We ran r²SCAN on B on Si's site next to interstitial Ni in diamond cubic Si [Fd-3m] (net spin 1 μB at charge 0 and 0 μB at charge -1) (remark: such energies were too low in their lab check) and found that its vertical emission energy for recombination of a conduction band electron with the defect in charge state 0 is 0.47 eV and its vertical photoionization energy for hole emission from charge state 0 is 0.30 eV.

We ran HSE on substitutional rhodium on the hafnium site in monoclinic hafnium oxide (total spin moment of 3 μB in the +2 charge state and 2 μB in the +1 charge state) (remark: the same atoms are lower as another defect; the spin is unsure; such energies were too low in their lab check) and found that its vertical emission energy for recombination of a conduction band electron with the defect in charge state +2 is 4.23 eV.

We ran HISS on substitutional platinum on the silicon site in beta-silicon nitride (total spin moment of 1 μB in the -3 charge state and 0 μB in the -4 charge state) (remark: an unsure charge correction; such values missed their lab check) and found that its vertical emission energy for recombination of a conduction band electron with the defect in charge state -3 is 0.42 eV, its vertical optical transition energy for electron ionization at q = -4 is 2.91 eV, its vertical PL energy, valence band hole captured by the defect at q = -4 is 3.71 eV and its vertical photoionization energy for hole emission from charge state -3 is 6.20 eV.

We ran HSE on a molybdenum interstitial defect in 4H-silicon carbide (total spin moment of 2 μB in the +2 charge state and 1 μB in the +1 charge state) (remark: the spin is unsure; such energies were too low in their lab check) and found that its vertical emission energy for recombination of a conduction band electron with the defect in charge state +2 is 1.96 eV, its vertical optical transition energy for electron ionization at q = +1 is 2.56 eV, its vertical PL energy, valence band hole captured by the defect at q = +1 is 0.58 eV and its vertical photoionization energy for hole emission from charge state +2 is 1.18 eV.

We ran r²SCAN on a vacancy on the silicon sublattice in α-quartz silica (M_tot = 0 μ_B at q = 0, M_tot = 1 μ_B at q = -1, metastable state at q = 0) (remark: may be a broken-symmetry spin state; one charge is never the lowest (negative U); such energies were too low in their lab check) and found that its vertical emission energy for recombination of a conduction band electron with the defect in charge state 0 is 2.94 eV, its vertical optical transition energy for electron ionization at q = -1 is 5.58 eV, its vertical PL energy, valence band hole captured by the defect at q = -1 is 1.03 eV and its vertical photoionization energy for hole emission from charge state 0 is 3.67 eV.

We ran r²SCAN on Ga on N's site in wurtzite GaN [P63mc] (net spin 2 μB at charge +2 and 3 μB at charge +1) (remark: such energies were too low in their lab check) and found that its vertical emission energy for recombination of a conduction band electron with the defect in charge state +2 is 1.06 eV, its vertical optical transition energy for electron ionization at q = +1 is 2.20 eV, its vertical PL energy, valence band hole captured by the defect at q = +1 is 0.16 eV and its vertical photoionization energy for hole emission from charge state +2 is 1.30 eV.